Relaxed structures from a DFT study of Sc(N(CH3)2)3 adsorbed on Al/Sc-terminated Al3Sc(111) precovered with 3.4 N(CH3)2 per nm²

They can include metastable forms and reference structures, such as a clean host or a free molecule. Learned potentials proposed many of the starting structures, and made any amorphous part.

A slab (Al84C20H60N10Sc29), relaxed in rev-vdW-DF2 with the first 56 atoms held:
203
Lattice="15.3199 0 0 -7.66 13.2674 0 0 0 27.5" pbc="T T F"
Sc 0 0 6
Al 7.66 0 6
Al 2.736 0.948 6
Al 10.396 0.948 6
Sc 5.471 1.895 6
Al 13.131 1.895 6
Al 0.547 2.843 6
Al 8.207 2.843 6
Al 3.283 3.791 6
Sc 10.943 3.791 6
Al -1.641 4.738 6
Al 6.019 4.738 6
Sc 1.094 5.686 6
Al 8.754 5.686 6
Al -3.83 6.634 6
Al 3.83 6.634 6
Al -1.094 7.581 6
Sc 6.566 7.581 6
Al 1.641 8.529 6
Al 9.301 8.529 6
Sc -3.283 9.477 6
Al 4.377 9.477 6
Al -0.547 10.424 6
Al 7.113 10.424 6
Al -5.471 11.372 6
Sc 2.189 11.372 6
Al -2.736 12.32 6
Al 4.924 12.32 6
Al 6.019 0.316 8.364
Al 13.678 0.316 8.364
Al 1.094 1.264 8.364
Sc 8.754 1.264 8.364
Al 3.83 2.211 8.364
Al 11.49 2.211 8.364
Sc -1.094 3.159 8.364
Al 6.566 3.159 8.364
Al 1.641 4.107 8.364
Al 9.301 4.107 8.364
Sc 4.377 5.054 8.364
Al 12.037 5.054 8.364
Al -0.547 6.002 8.364
Al 7.113 6.002 8.364
Al 2.189 6.95 8.364
Sc 9.848 6.95 8.364
Al -2.736 7.897 8.364
Al 4.924 7.897 8.364
Sc 0 8.845 8.364
Al 7.66 8.845 8.364
Al -4.924 9.793 8.364
Al 2.736 9.793 8.364
Al -2.189 10.74 8.364
Sc 5.471 10.74 8.364
Al 0.547 11.688 8.364
Al 8.207 11.688 8.364
Sc -4.377 12.636 8.364
Al 3.283 12.636 8.364
Sc 12.064 0.595 10.671
Al -0.543 1.538 10.744
Al 0.024 4.448 10.738
Sc 7.705 4.369 10.686
Al 10.414 5.333 10.745
Sc -2.195 6.291 10.717
Al -4.352 8.237 10.731
Sc 8.739 10.07 10.676
Al 3.807 11.04 10.747
Sc -1.103 12.001 10.707
Al 4.35 0.602 10.753
Al 7.157 1.549 10.754
Sc 2.183 2.517 10.805
Al 4.945 3.457 10.765
Al 12.575 3.489 10.795
Al 2.759 5.338 10.805
Al 0.563 7.255 10.811
Al 8.216 7.262 10.794
Sc 3.328 8.159 10.788
Al -1.633 9.132 10.771
Al 6.029 9.116 10.753
Al 1.124 10.076 10.775
Al -3.839 11.037 10.803
Al 6.554 12.004 10.795
Al 1.66 12.918 10.802
Al 9.867 2.496 10.874
Al 5.502 6.282 10.893
Al -6.02 12.944 10.881
Al 13.106 1.979 12.909
Al 8.805 5.762 12.909
Al -0.49 10.279 12.918
Al 7.042 10.477 12.913
Al 10.385 0.873 13.023
Al 0.344 2.939 12.975
Al -3.906 6.808 12.967
Al 4.377 9.66 13.029
Al -5.447 11.323 13.026
Al 7.67 0.101 13.124
Sc 5.487 1.855 13.086
Al 6.113 4.624 13.053
Al -1.037 7.571 13.097
Al 1.629 8.498 13.115
Al -2.872 12.412 13.131
Al 3.428 3.792 13.16
Al -1.657 4.861 13.347
Al 9.407 8.607 13.334
Al 2.712 0.949 13.435
Al 8.246 2.746 13.436
Al 3.943 6.537 13.415
Al 4.783 12.338 13.374
Sc 15.224 0.026 13.48
Sc 10.952 3.87 13.487
Sc 1.164 5.668 13.479
Sc 6.637 7.636 13.463
Sc -3.124 9.597 13.513
Sc 1.992 11.367 13.523
N 1.473 0.727 15.009
N 9.287 3.39 15.036
N 12.632 4.556 15.029
N 4.988 7.082 15.021
N 8.37 8.269 14.994
N 5.815 12.714 15.027
H 12.829 1.452 15.232
H 1.215 2.839 15.254
H 7.858 4.926 15.33
H 9.343 6.41 15.316
H 11.549 6.389 15.277
H 4.005 8.96 15.278
H 7.861 10.31 15.257
H 10.622 1.759 15.392
H -1.293 2.995 15.393
H 5.701 5.104 15.435
H 5.893 10.624 15.392
Sc -1.012 11.668 15.358
H -5.921 11.926 15.416
H 4.997 1.378 15.521
N 1.406 5.642 15.544
N -2.476 9.983 15.633
H -0.222 6.968 15.704
N 1.215 11.328 15.683
H -0.608 9.009 15.765
C 13.094 0.59 15.857
C 1.377 1.926 15.853
C 10.01 2.491 15.945
C -1.873 3.74 15.948
C 8.411 4.177 15.91
H 3.041 4.352 15.928
C -3.219 5.641 15.867
C 5.505 6.058 15.949
C 9.03 7.298 15.876
C 4.405 8.126 15.877
H 1.553 9.245 15.914
C 8.109 9.426 15.858
H -4.411 10.755 15.943
C 5.798 11.565 15.944
C -5.908 12.892 15.943
H 8.767 0.151 15.959
C 0.536 6.49 16.338
H 9.932 7.737 16.345
H 2.708 12.728 16.333
H 2.305 2.07 16.438
H 7.673 3.523 16.419
H -2.411 6.176 16.401
H 6.441 6.399 16.427
C -1.503 9.193 16.378
C 1.616 12.548 16.395
H -4.919 13 16.429
H 12.217 0.359 16.494
H 13.916 0.89 16.535
C 5.401 1.177 16.535
H -1.153 4.373 16.495
C 2.281 4.946 16.459
H 3.571 7.726 16.485
H 8.991 9.676 16.474
C -3.621 10.245 16.507
C 1.726 10.189 16.451
H 4.84 11.527 16.502
H 0.54 1.844 16.572
H 9.315 1.927 16.593
H 10.674 3.072 16.611
H 11.41 5.238 16.634
H 5.16 8.541 16.572
H 7.272 9.225 16.552
H 2.815 10.279 16.63
N -1.681 13.131 16.603
H 12.819 3.223 16.697
H 8.991 4.696 16.695
H 8.358 6.981 16.695
H -1.902 8.205 16.679
H 6.612 11.631 16.691
H -6.679 12.856 16.737
H 6.123 1.985 16.79
H 4.785 5.85 16.756
H 1.103 7.286 16.869
H -4.037 9.3 16.912
H 1.71 4.265 17.128
H 2.802 5.657 17.135
H 0.006 5.912 17.127
H 4.538 1.295 17.231
H -1.192 9.69 17.329
H -3.358 10.886 17.373
H 1.25 10.113 17.454
H 1.362 12.501 17.475
H -0.867 11.792 18.034
C -1.35 12.789 17.971
H 7.018 0.242 18.438
H -2.248 12.745 18.627

A slab (Al84C20H60N10Sc29), relaxed in rev-vdW-DF2 with the first 56 atoms held:
203
Lattice="15.3199 0 0 -7.66 13.2674 0 0 0 27.5" pbc="T T F"
Sc 0 0 6
Al 7.66 0 6
Al 2.736 0.948 6
Al 10.396 0.948 6
Sc 5.471 1.895 6
Al 13.131 1.895 6
Al 0.547 2.843 6
Al 8.207 2.843 6
Al 3.283 3.791 6
Sc 10.943 3.791 6
Al -1.641 4.738 6
Al 6.019 4.738 6
Sc 1.094 5.686 6
Al 8.754 5.686 6
Al -3.83 6.634 6
Al 3.83 6.634 6
Al -1.094 7.581 6
Sc 6.566 7.581 6
Al 1.641 8.529 6
Al 9.301 8.529 6
Sc -3.283 9.477 6
Al 4.377 9.477 6
Al -0.547 10.424 6
Al 7.113 10.424 6
Al -5.471 11.372 6
Sc 2.189 11.372 6
Al -2.736 12.32 6
Al 4.924 12.32 6
Al 6.019 0.316 8.364
Al 13.678 0.316 8.364
Al 1.094 1.264 8.364
Sc 8.754 1.264 8.364
Al 3.83 2.211 8.364
Al 11.49 2.211 8.364
Sc -1.094 3.159 8.364
Al 6.566 3.159 8.364
Al 1.641 4.107 8.364
Al 9.301 4.107 8.364
Sc 4.377 5.054 8.364
Al 12.037 5.054 8.364
Al -0.547 6.002 8.364
Al 7.113 6.002 8.364
Al 2.189 6.95 8.364
Sc 9.848 6.95 8.364
Al -2.736 7.897 8.364
Al 4.924 7.897 8.364
Sc 0 8.845 8.364
Al 7.66 8.845 8.364
Al -4.924 9.793 8.364
Al 2.736 9.793 8.364
Al -2.189 10.74 8.364
Sc 5.471 10.74 8.364
Al 0.547 11.688 8.364
Al 8.207 11.688 8.364
Sc -4.377 12.636 8.364
Al 3.283 12.636 8.364
Sc 12.065 0.594 10.663
Al 0.015 4.441 10.743
Sc 7.705 4.366 10.69
Al 10.409 5.334 10.741
Sc -2.2 6.291 10.733
Al -4.353 8.246 10.717
Al 6.028 9.113 10.742
Sc 8.739 10.077 10.674
Al 3.806 11.044 10.748
Sc -1.094 12.002 10.701
Al 4.352 0.598 10.752
Al -0.553 1.543 10.757
Al 7.161 1.543 10.758
Sc 2.175 2.516 10.818
Al 4.941 3.453 10.755
Al 12.57 3.485 10.8
Al 2.756 5.336 10.799
Al 0.567 7.246 10.803
Al 8.213 7.266 10.782
Sc 3.329 8.159 10.791
Al -1.628 9.134 10.768
Al 1.129 10.074 10.777
Al -3.831 11.039 10.799
Al 6.556 12.012 10.796
Al 1.669 12.916 10.824
Al 9.865 2.487 10.88
Al 5.497 6.279 10.885
Al -6.017 12.947 10.88
Al 13.063 1.974 12.925
Al 8.78 5.78 12.9
Al 11.368 6.812 12.95
Al -0.481 10.285 12.915
Al 7.041 10.469 12.895
Al 0.322 2.926 12.996
Al 6.09 4.617 13.039
Al 4.391 9.671 13.025
Al -5.422 11.327 13.019
Al 10.399 0.876 13.062
Sc 5.484 1.849 13.076
Al -1.024 7.559 13.075
Al 1.63 8.481 13.114
Al -2.84 12.396 13.139
Al 7.677 0.081 13.164
Al 3.426 3.788 13.15
Al 9.394 8.638 13.324
Al 2.729 0.93 13.421
Al 8.203 2.761 13.404
Al -1.683 4.802 13.375
Al 3.943 6.521 13.403
Sc 6.631 7.64 13.444
Al 4.805 12.368 13.403
Sc 15.249 0.008 13.486
Sc 10.883 3.899 13.483
Sc 1.157 5.65 13.472
Sc -3.116 9.58 13.504
Sc 2.011 11.349 13.557
N 1.514 0.717 15.011
N 9.235 3.346 15.031
N 12.451 4.712 14.987
N 4.997 7.063 15.004
N 8.362 8.297 14.983
N 5.969 12.609 15.039
H 1.298 2.835 15.244
H 8.01 5.066 15.244
H -3.132 6.825 15.245
H 7.697 10.3 15.231
H 14 1.414 15.327
H 9.474 6.52 15.316
H 3.968 8.907 15.262
H 12.456 2.65 15.444
H 5.774 5.108 15.413
H 5.619 10.551 15.437
Sc -0.966 11.594 15.387
H -5.902 11.913 15.417
H 5.053 1.303 15.523
H 10.246 1.519 15.492
N 1.44 5.552 15.525
N -2.467 9.913 15.627
H -0.336 6.679 15.676
H -0.649 8.84 15.743
N 1.247 11.177 15.728
C 1.467 1.926 15.845
C -3.07 5.896 15.837
C 8.039 9.447 15.833
C 13.599 0.544 15.871
C 12.729 3.603 15.911
C 8.436 4.261 15.855
H 3.194 4.433 15.902
C 5.568 6.062 15.924
C 9.083 7.378 15.874
C 4.396 8.089 15.863
H 1.529 9.071 15.861
H -4.388 10.719 15.941
C -5.855 12.88 15.939
C 9.638 2.297 15.977
C 5.683 11.507 15.967
H 12.573 0.79 16.212
H -1.522 3.552 16.202
H 1.148 13.235 16.17
H 7.597 3.723 16.342
C 0.424 6.215 16.321
H 9.944 7.886 16.348
H 8.747 1.819 16.426
H 2.418 2.059 16.395
C 2.383 4.95 16.437
H 11.314 5.798 16.418
H 6.51 6.43 16.369
C -1.493 9.135 16.385
H 8.918 9.781 16.417
C 1.715 9.987 16.443
H 2.766 12.535 16.43
H -4.848 12.973 16.393
C 5.462 1.122 16.538
H 3.577 7.67 16.478
C -3.591 10.23 16.513
H 4.716 11.672 16.484
C 1.676 12.341 16.515
H 0.655 1.867 16.595
H -2.243 6.011 16.558
H 5.143 8.527 16.552
H 7.245 9.19 16.559
H 2.8 10.043 16.648
N -1.614 13.077 16.623
H 9.051 4.711 16.656
H 8.431 7.011 16.688
H 6.465 11.438 16.746
H 14.22 0.398 16.775
H 6.183 1.936 16.775
H 10.225 2.73 16.807
H 12.13 3.708 16.831
H 4.88 5.843 16.756
H -1.928 8.211 16.812
H -6.598 12.858 16.759
H -0.092 5.498 16.999
H 0.857 7.01 16.969
H -4.006 9.311 16.974
H 1.887 4.216 17.108
H 2.832 5.711 17.111
H 4.604 1.246 17.237
H -1.092 9.695 17.267
H -3.305 10.911 17.341
H 1.219 9.876 17.433
H 1.461 12.209 17.595
C -1.283 12.758 17.997
H -0.814 11.757 18.079
H 7.095 0.211 18.448
H -2.181 12.74 18.654

A slab (Al84C20H60N10Sc29), relaxed in rev-vdW-DF2 with the first 56 atoms held:
203
Lattice="15.3199 0 0 -7.66 13.2674 0 0 0 27.5" pbc="T T F"
Sc 0 0 6
Al 7.66 0 6
Al 2.736 0.948 6
Al 10.396 0.948 6
Sc 5.471 1.895 6
Al 13.131 1.895 6
Al 0.547 2.843 6
Al 8.207 2.843 6
Al 3.283 3.791 6
Sc 10.943 3.791 6
Al -1.641 4.738 6
Al 6.019 4.738 6
Sc 1.094 5.686 6
Al 8.754 5.686 6
Al -3.83 6.634 6
Al 3.83 6.634 6
Al -1.094 7.581 6
Sc 6.566 7.581 6
Al 1.641 8.529 6
Al 9.301 8.529 6
Sc -3.283 9.477 6
Al 4.377 9.477 6
Al -0.547 10.424 6
Al 7.113 10.424 6
Al -5.471 11.372 6
Sc 2.189 11.372 6
Al -2.736 12.32 6
Al 4.924 12.32 6
Al 6.019 0.316 8.364
Al 13.678 0.316 8.364
Al 1.094 1.264 8.364
Sc 8.754 1.264 8.364
Al 3.83 2.211 8.364
Al 11.49 2.211 8.364
Sc -1.094 3.159 8.364
Al 6.566 3.159 8.364
Al 1.641 4.107 8.364
Al 9.301 4.107 8.364
Sc 4.377 5.054 8.364
Al 12.037 5.054 8.364
Al -0.547 6.002 8.364
Al 7.113 6.002 8.364
Al 2.189 6.95 8.364
Sc 9.848 6.95 8.364
Al -2.736 7.897 8.364
Al 4.924 7.897 8.364
Sc 0 8.845 8.364
Al 7.66 8.845 8.364
Al -4.924 9.793 8.364
Al 2.736 9.793 8.364
Al -2.189 10.74 8.364
Sc 5.471 10.74 8.364
Al 0.547 11.688 8.364
Al 8.207 11.688 8.364
Sc -4.377 12.636 8.364
Al 3.283 12.636 8.364
Sc 12.065 0.593 10.663
Al 0.015 4.44 10.743
Sc 7.705 4.365 10.689
Al 10.409 5.334 10.74
Sc -2.2 6.291 10.733
Al -4.353 8.245 10.718
Al 6.028 9.113 10.742
Sc 8.739 10.076 10.675
Al 3.806 11.043 10.748
Sc -1.095 12.001 10.701
Al 4.351 0.597 10.753
Al -0.553 1.543 10.757
Al 7.161 1.542 10.758
Sc 2.175 2.516 10.819
Al 4.941 3.453 10.754
Al 12.57 3.485 10.799
Al 2.756 5.336 10.799
Al 0.567 7.245 10.803
Al 8.213 7.266 10.782
Sc 3.33 8.159 10.791
Al -1.628 9.134 10.768
Al 1.128 10.074 10.777
Al -3.832 11.038 10.8
Al 6.556 12.011 10.796
Al 1.668 12.915 10.824
Al 9.864 2.486 10.879
Al 5.497 6.279 10.885
Al -6.017 12.946 10.88
Al 13.063 1.973 12.924
Al 8.78 5.779 12.9
Al -0.481 10.285 12.915
Al 7.041 10.469 12.896
Al 0.321 2.925 12.996
Al 6.09 4.617 13.037
Al 11.368 6.81 12.95
Al 4.391 9.669 13.026
Al -5.422 11.327 13.021
Al 10.399 0.873 13.061
Sc 5.483 1.849 13.074
Al -1.024 7.558 13.075
Al 1.63 8.479 13.114
Al -2.839 12.396 13.141
Al 7.677 0.079 13.166
Al 3.427 3.788 13.15
Al 9.395 8.637 13.323
Al 2.729 0.929 13.423
Al 8.2 2.76 13.399
Al -1.685 4.799 13.378
Al 3.945 6.521 13.403
Sc 6.632 7.639 13.443
Al 4.805 12.368 13.404
Sc 15.248 0.009 13.485
Sc 10.88 3.895 13.482
Sc 1.157 5.649 13.472
Sc -3.116 9.579 13.504
Sc 2.011 11.346 13.559
N 1.511 0.719 15.012
N 9.23 3.336 15.029
N 12.443 4.711 14.986
N 5.002 7.06 15.003
N 8.364 8.297 14.983
N 5.968 12.614 15.039
H 1.298 2.838 15.243
H 8.019 5.066 15.243
H -3.122 6.825 15.248
H 7.701 10.3 15.229
H 13.987 1.421 15.327
H 9.475 6.519 15.316
H 3.978 8.907 15.264
H 12.417 2.647 15.431
H 5.775 5.103 15.411
H 5.627 10.554 15.437
Sc -0.961 11.588 15.39
H -5.907 11.915 15.419
H 5.063 1.301 15.539
H 10.218 1.496 15.487
N 1.437 5.549 15.525
N -2.467 9.911 15.628
H -0.349 6.659 15.676
H -0.655 8.827 15.744
N 1.249 11.161 15.731
C 1.464 1.928 15.846
C -3.073 5.895 15.838
C 8.042 9.448 15.833
C 13.592 0.548 15.872
C 12.693 3.595 15.908
C 8.439 4.257 15.853
H 3.2 4.444 15.902
C 5.572 6.057 15.922
C 9.084 7.377 15.874
C 4.405 8.087 15.864
H 1.524 9.051 15.851
H -4.381 10.734 15.941
C -5.86 12.883 15.941
C 9.61 2.275 15.971
C 5.689 11.509 15.968
H 12.565 0.789 16.214
H -1.564 3.53 16.217
H 1.156 13.215 16.197
H 7.594 3.727 16.339
C 0.412 6.197 16.321
H 9.945 7.886 16.349
H 8.708 1.801 16.402
H 2.414 2.061 16.398
C 2.385 4.955 16.437
H 11.308 5.805 16.413
H 6.515 6.423 16.366
C -1.497 9.128 16.386
H 8.922 9.782 16.415
C 1.712 9.964 16.438
H 2.777 12.512 16.425
H -4.855 12.975 16.396
H 3.586 7.67 16.48
C -3.589 10.236 16.513
H 4.724 11.671 16.488
C 1.689 12.317 16.524
C 5.463 1.11 16.556
H 0.651 1.871 16.593
H -2.249 5.999 16.565
H 5.155 8.523 16.552
H 7.249 9.193 16.56
H 2.797 10.016 16.644
N -1.603 13.07 16.631
H 9.057 4.701 16.656
H 8.432 7.01 16.688
H 6.474 11.443 16.744
H 14.215 0.406 16.775
H 6.176 1.927 16.81
H 10.19 2.694 16.814
H 12.079 3.703 16.819
H 4.884 5.839 16.756
H -1.938 8.208 16.814
H -6.606 12.861 16.759
H -0.1 5.472 16.992
H 0.835 6.992 16.976
H -4.013 9.32 16.971
H 1.895 4.218 17.109
H 2.829 5.72 17.111
H 4.598 1.22 17.249
H -1.093 9.687 17.267
H -3.298 10.913 17.342
H 1.216 9.849 17.428
H 1.489 12.173 17.605
C -1.264 12.745 18.001
H -0.789 11.746 18.075
H 7.114 0.199 18.452
H -2.157 12.719 18.663

A slab (Al84C20H60N10Sc29), relaxed in rev-vdW-DF2 with the first 56 atoms held:
203
Lattice="15.3199 0 0 -7.66 13.2674 0 0 0 27.5" pbc="T T F"
Sc 0 0 6
Al 7.66 0 6
Al 2.736 0.948 6
Al 10.396 0.948 6
Sc 5.471 1.895 6
Al 13.131 1.895 6
Al 0.547 2.843 6
Al 8.207 2.843 6
Al 3.283 3.791 6
Sc 10.943 3.791 6
Al -1.641 4.738 6
Al 6.019 4.738 6
Sc 1.094 5.686 6
Al 8.754 5.686 6
Al -3.83 6.634 6
Al 3.83 6.634 6
Al -1.094 7.581 6
Sc 6.566 7.581 6
Al 1.641 8.529 6
Al 9.301 8.529 6
Sc -3.283 9.477 6
Al 4.377 9.477 6
Al -0.547 10.424 6
Al 7.113 10.424 6
Al -5.471 11.372 6
Sc 2.189 11.372 6
Al -2.736 12.32 6
Al 4.924 12.32 6
Al 6.019 0.316 8.364
Al 13.678 0.316 8.364
Al 1.094 1.264 8.364
Sc 8.754 1.264 8.364
Al 3.83 2.211 8.364
Al 11.49 2.211 8.364
Sc -1.094 3.159 8.364
Al 6.566 3.159 8.364
Al 1.641 4.107 8.364
Al 9.301 4.107 8.364
Sc 4.377 5.054 8.364
Al 12.037 5.054 8.364
Al -0.547 6.002 8.364
Al 7.113 6.002 8.364
Al 2.189 6.95 8.364
Sc 9.848 6.95 8.364
Al -2.736 7.897 8.364
Al 4.924 7.897 8.364
Sc 0 8.845 8.364
Al 7.66 8.845 8.364
Al -4.924 9.793 8.364
Al 2.736 9.793 8.364
Al -2.189 10.74 8.364
Sc 5.471 10.74 8.364
Al 0.547 11.688 8.364
Al 8.207 11.688 8.364
Sc -4.377 12.636 8.364
Al 3.283 12.636 8.364
Al -0.518 1.55 10.733
Al 7.08 1.57 10.708
Al 4.954 3.45 10.727
Al 12.549 3.465 10.709
Al 10.425 5.345 10.734
Al 2.699 5.363 10.707
Al 0.577 7.239 10.736
Al 8.172 7.257 10.708
Al 6.048 9.137 10.734
Al -1.676 9.152 10.711
Al -3.802 11.03 10.735
Al 3.794 11.047 10.711
Al -6.054 12.94 10.712
Al 1.67 12.924 10.734
Al 4.335 0.572 10.809
Sc 12.075 0.61 10.764
Sc 2.228 2.504 10.759
Al 9.806 2.467 10.816
Al -0.043 4.361 10.818
Sc 7.701 4.4 10.767
Sc -2.148 6.296 10.765
Al 5.429 6.259 10.814
Al -4.418 8.153 10.817
Sc 3.323 8.192 10.765
Al 1.051 10.047 10.818
Sc 8.794 10.084 10.765
Al 6.523 11.944 10.818
Sc -1.055 11.981 10.765
Al 7.645 0.215 12.997
Al 13.121 2.109 12.993
Al 0.516 2.717 13.049
Al 3.275 4.007 12.98
Al 5.983 4.617 13.047
Al 8.747 5.906 12.995
Al -1.103 7.797 12.999
Al 4.366 9.694 12.999
Al -5.486 11.581 12.999
Al 10.355 0.828 13.052
Al 11.456 6.516 13.055
Al 1.61 8.407 13.058
Al 7.079 10.307 13.056
Al -2.774 12.205 13.051
Sc 5.304 1.881 13.195
Sc 10.772 3.771 13.215
Sc 0.927 5.66 13.219
Sc 6.399 7.564 13.211
Sc -3.452 9.457 13.219
Sc 2.015 11.351 13.22
Sc 7.488 13.242 13.225
Al 2.581 0.929 13.465
Al 8.047 2.828 13.493
Al -1.803 4.726 13.481
Al 3.677 6.616 13.487
Al 9.142 8.521 13.499
Al -0.71 10.415 13.495
Al 4.757 12.314 13.485
N 3.812 1.455 14.966
N 9.295 3.334 14.972
N -0.556 5.206 14.966
N 4.928 7.12 14.967
N -4.932 9.024 14.981
N 0.533 10.915 14.981
N 5.999 12.798 14.977
H 2.939 3.404 15.24
H 12.838 1.5 15.26
H 8.418 5.279 15.254
H -1.4 7.164 15.26
H 4.01 9.041 15.264
H -5.796 10.975 15.265
H -0.327 12.867 15.26
H 10.009 1.354 15.399
H 0.088 3.2 15.374
H 5.722 5.164 15.379
H 11.085 7.038 15.406
H 1.224 8.927 15.407
H 6.638 10.792 15.401
H -3.154 12.734 15.37
C 13.214 0.642 15.843
C 3.322 2.545 15.817
C 8.831 4.438 15.837
C -1 6.313 15.838
C 4.442 8.207 15.842
C -5.382 10.134 15.847
C 0.076 12.023 15.844
C 4.237 0.392 15.904
C 9.684 2.268 15.92
C -0.199 4.121 15.905
C 5.34 6.054 15.903
C -4.55 7.955 15.928
C 0.908 9.844 15.928
C 6.329 11.71 15.923
H 2.458 2.197 16.438
H 9.664 4.835 16.448
H -4.541 10.528 16.448
H 12.395 0.319 16.518
H 5.125 0.716 16.479
H 14.048 1.007 16.471
H 4.155 2.944 16.451
H 8.035 4.095 16.529
H 4.491 5.726 16.536
H -1.802 5.979 16.528
H -0.161 6.692 16.45
H 3.654 7.842 16.531
H 5.268 8.616 16.453
H 9.146 9.798 16.546
H -0.726 11.687 16.532
H 0.91 12.412 16.458
H 3.434 0.145 16.625
H 8.837 1.994 16.582
H 10.518 2.609 16.562
H -1.055 3.869 16.566
H 0.647 4.419 16.552
H 6.139 6.419 16.577
H 9.923 7.689 16.593
H -3.711 8.287 16.567
H 0.056 9.578 16.587
H 1.744 10.174 16.573
H 5.457 11.457 16.56
H 7.156 12.016 16.59
H -6.408 13.011 17.677
H 0.765 1.427 18.011
H 1.585 6.087 18.083
H 6.928 2.134 18.183
H 3.29 5.647 18.336
C 1.222 0.529 18.47
Sc 3.243 2.677 18.618
H 6.63 4.588 18.619
H 5.639 1.017 18.701
C 2.281 5.556 18.772
H -4.375 12.098 18.811
H -0.19 4.522 18.924
N 2.539 0.819 18.996
C 6.14 1.967 18.952
N 5.192 3.063 19.012
N 1.914 4.168 18.959
H 0.516 0.169 19.249
C 5.855 4.3 19.365
H 5.136 5.13 19.437
C 0.598 4.058 19.556
C -4.513 12.906 19.566
H 0.324 3.005 19.718
H 2.28 6.127 19.726
H 6.665 1.814 19.919
H -3.526 13.138 19.993
H 6.373 4.225 20.344
H -5.132 12.472 20.379
H 0.552 4.568 20.542
